First-principles data

Within DFT-r2SCAN, an O atom (bonded to 1 In, 1 Ga and 1 Zn; 3.97 Å from the defect) at an O vacancy holding one H (charge -1; as H on metal; the missing O was bonded to 2 In and 1 Zn; nearest metals In at 1.8 Å, In at 1.8 Å, Zn at 2.0 Å, Ga at 3.0 Å and Ga at 3.4 Å) in InGaZnO4 quenched into the amorphous state at 3 K ps⁻¹ (remark: not checked against measurements; a learned potential made the glass; metals trap two of the electrons, and in HSE06 such forms are almost never as stable as charge +1; without the cell's charged background, about 0.2 eV higher per unit of positive charge; with the core hole its sign may differ) is found to have an initial-state contribution to the O 1s binding energy shift from the average over O atoms in the defect-free film of -0.40 eV and an initial-state oxygen 1s core-electron binding energy minus that of the same atom without the defect of -0.06 eV.